Calculated properties

crystal  functional  R(In-I), central atom-ligand [angstrom]  intrinsic atomic orbital charge on the central In [e]  central-atom In charge from Bader charge analysis [e]
gaseous InI2  PBE0-D3(BJ)  2.712  0.37  0.81